Computed values

formula, symmetry, theory, remark, result
SrZrTi2O7, C2, HSE, -, mean electron mass 1.74 electron masses
CsK2F3, P-3m1, PET-MAD-S 1.6+D3(BJ) (machine-learned potential), without LO-TO splitting, top optical phonon 281 cm⁻¹